{"formula": "ordered Al0.5In0.5GaO3", "sg": "P-3m1, no. 164", "xc": "DFT (PBEsol)", "conduction-band effective mass [m_0]": 0.24}
{"formula": "Cs2TeCl3I3", "sg": "R3m, no. 160", "xc": "revPBE", "conduction-band effective mass [m_0]": 0.50}
{"formula": "ordered Hf0.75Zr0.25O2", "sg": "P-42m, no. 111", "xc": "DFT-LDA", "conduction-band effective mass [m_0]": 0.85}
{"formula": "RbH8AlN4", "sg": "P4/n, no. 85", "xc": "DFT (PBE)", "conduction-band effective mass [m_0]": 0.42}
{"formula": "La2MgGeO6", "sg": "P4/mmm, no. 123", "xc": "DFT (PBEsol)", "conduction-band effective mass [m_0]": 0.51}
{"formula": "YGaIn2N4", "sg": "Pm, no. 6", "case": "uniaxial strain ε = -2% along [001]", "xc": "DFT (PBEsol)", "conduction-band effective mass [m_0]": 0.12}
{"formula": "ordered BaZr0.5Ti0.5O3", "sg": "P4mm, no. 99", "case": "(001) plane strained biaxially by -3.6%", "xc": "PBEsol+U", "conduction-band effective mass [m_0]": 0.81}
{"formula": "Y2TaNbO8", "sg": "C2", "case": "-1.2% biaxial strain in the (010) plane", "xc": "DFT (PBE)", "remark": "doubtful", "conduction-band effective mass [m_0]": 2.13}
{"formula": "Ga5AlP5As", "sg": "Cm", "xc": "DFT (PBE)", "remark": "doubtful", "conduction-band effective mass [m_0]": 0.23}
{"formula": "TaPb2ScO6", "sg": "Pmm2, no. 25", "xc": "DFT-LDA", "conduction-band effective mass [m_0]": 0.32}
{"formula": "ordered In0.5Ga0.5N", "sg": "P-4m2, no. 115", "xc": "DFT (PBEsol)", "remark": "doubtful: the gap is so narrow that the bands may be inverted", "conduction-band effective mass [m_0]": 0.05}
{"formula": "Sb2SSeI2", "sg": "Pmn21", "case": "-3% biaxial strain in the (001) plane", "xc": "PBEsol+D3(BJ)", "conduction-band effective mass [m_0]": 0.26}
{"formula": "Ba3MgNb2O9", "sg": "P-3m1", "case": "-3.6% uniaxial strain along [0001]", "xc": "r2SCAN meta-GGA", "conduction-band effective mass [m_0]": 0.76}
{"formula": "kappa-Al2O3", "case": "(010) plane strained biaxially by -2.4%", "xc": "r2SCAN meta-GGA", "conduction-band effective mass [m_0]": 0.40}
{"formula": "fluorite TiO2", "xc": "revPBE", "conduction-band effective mass [m_0]": 0.74, "lab value": "TiO2 (anatase, I41/amd): electron mass = 1 m_e (smallest effective mass, slightly oxygen-deficient)"}
{"formula": "ordered In0.25Ga0.5Al0.25As", "sg": "Cm, no. 8", "case": "uniaxial strain ε = -1.5% along [001]", "xc": "DFT (PBE)", "conduction-band effective mass [m_0]": 0.05}